DFT results

crystal, space group, case, theory, result
(010)-oriented TaTi3C4 surface, "Cmmm, no. 65", "Ti2C2-terminated, with TiTaC2 beneath and, on the other side, TiTaC2-terminated, with Ti2C2 beneath", r2SCAN, averaged surface energy E_surf 1.74 J/m²; mean direction-averaged surface stress (tensile positive) 3.6 N/m
LaAgAs2, Pbcm, "(010) surface, ending in La over La and 2 As and, on the other side, ending in 4 As over La", r2SCAN, averaged surface energy E_surf 1.27 J/m²; mean direction-averaged surface stress (tensile positive) -0.8 N/m
Sc6Ru7Al16, Fm-3m, "(110) surface, ending in half a plane of Al over 2 Sc and, on the other side, ending in half a plane of Al over Sc2Ru3Al8", r2SCAN, averaged surface energy E_surf 1.88 J/m²; mean direction-averaged surface stress (tensile positive) 1.7 N/m
Nd3TaO7, C2221, "(001) surface, ending in Nd2O3 over O and, on the other side, ending in O over O and NdTa", r2SCAN, averaged surface energy E_surf 1.23 J/m²; unoccupied surface-state position below the conduction band edge 0.40 eV; mean direction-averaged surface stress (tensile positive) 0.8 N/m
SrCa2Ag2Al7, R-3m, "(10-11) surface, ending in Ca over Al and, on the other side, ending in Ag over 2 Al", r2SCAN, averaged surface energy E_surf 0.98 J/m²; mean direction-averaged surface stress (tensile positive) 1.0 N/m
(11-20)-oriented Co3Mn4 surface, "R-3, no. 148", "MnCo-terminated, with Co beneath and, on the other side, MnCo-terminated, with 2 Mn beneath", r2SCAN, averaged surface energy E_surf 2.49 J/m²; mean direction-averaged surface stress (tensile positive) 0.0 N/m
YCu2Sn2, P4/nmm, "(001) surface, ending in Y over Sn and, on the other side, ending in Cu over 2 Sn", r2SCAN, averaged surface energy E_surf 0.95 J/m²; mean direction-averaged surface stress (tensile positive) -0.4 N/m
(001)-oriented CsMgCl3·6H2O surface, "C2/c, no. 15", "terminated by a half layer of CsCl2, with H, pattern: 2 of 2 that end so beneath", r2SCAN, averaged surface energy E_surf 0.21 J/m²; energy of occupied surface states above the valence band maximum 0.78 eV; mean direction-averaged surface stress (tensile positive) 0.3 N/m
Pd3Te4, C2/m, "(001) surface, ending in half a plane of Pd over Te", r2SCAN, averaged surface energy E_surf 0.52 J/m²; mean direction-averaged surface stress (tensile positive) 1.1 N/m
(110)-oriented ordered SrTe0.2Se0.8 surface, "I4/m, no. 87", "SrTe-terminated, with SrSe beneath and, on the other side, SrSe-terminated, with SrSe and SrSe beneath", r2SCAN+rVV10, averaged surface energy E_surf 0.69 J/m²; mean direction-averaged surface stress (tensile positive) 0.5 N/m
(10-11)-oriented In2Pd4YCa surface, "P-6m2, no. 187", "Ca-terminated, with Pd beneath and, on the other side, In-terminated, with Y beneath", r2SCAN, averaged surface energy E_surf 1.19 J/m²; mean direction-averaged surface stress (tensile positive) 1.0 N/m
(001)-oriented Fe2MnGe2 surface, "Pmma, no. 51", "FeGe-terminated, with 2 Mn beneath and, on the other side, Ge-terminated, with 2 Fe beneath", r2SCAN, averaged surface energy E_surf 1.50 J/m²; mean direction-averaged surface stress (tensile positive) 0.7 N/m